First-principles data

reaction AlH3(N(CH3)3)* → AlH3* + N(CH3)3* on Al-terminated Al3Ta(110) precovered with 7.2 Cl per nm², lateral cell area: 1.4 nm² by rev-vdW-DF2 (remark: the layer has a lower arrangement that the search missed; the surface itself rearranges; may include a further rebuilding of the surface; further bonds break past the saddle) => TS Al···N distance (bond cleavage) 3.55 Å, rigid-slab imaginary frequency at the first-order saddle point, given as a positive number 22 cm⁻¹, Q_ads^TS (Bader, net) -0.68 e, E_ZPE(TS) − E_ZPE(IS) -0.09 eV
reaction AlH3(N(CH3)3)* → AlH3* + N(CH3)3* on Al/Ni-terminated NiAl(110) precovered with 2.4 dmap per nm², 1.64 nm² cell, dmap: 1-dimethylamino-2-propoxide by rev-vdW-DF2 (remark: the layer has a lower arrangement that the search missed; the barrier may be far too high, as the path may not begin at the reactant's lowest pose) => TS Al···N distance (bond cleavage) 2.90 Å, rigid-slab imaginary frequency at the first-order saddle point, given as a positive number 13 cm⁻¹, Q_ads^TS (Bader, net) 0.42 e, E_ZPE(TS) − E_ZPE(IS) -0.03 eV
reaction Al(N(CH3)2)(iPr-amd)* → Al(N(CH3)2)* + iPr-amd* on Al-terminated Ni2Al3(10-11), iPr-amd: N,N'-diisopropylacetamidinate by rev-vdW-DF2 (remark: a much lower path may exist; DFT didn't follow the whole path) => TS Al···N distance (bond cleavage) 2.30 Å, rigid-slab imaginary frequency at the first-order saddle point, given as a positive number 73 cm⁻¹, Q_ads^TS (Bader, net) -1.53 e, E_ZPE(TS) − E_ZPE(IS) 0.03 eV
the reaction AlH2(N(CH3)2)* → AlH2* + N(CH3)2* on Al-terminated D023-ZrAl3(110) by rev-vdW-DF2 => TS Al···N distance (bond cleavage) 2.99 Å, rigid-slab imaginary frequency at the first-order saddle point, given as a positive number 152 cm⁻¹, Q_ads^TS (Bader, net) -1.35 e, E_ZPE(TS) − E_ZPE(IS) -0.04 eV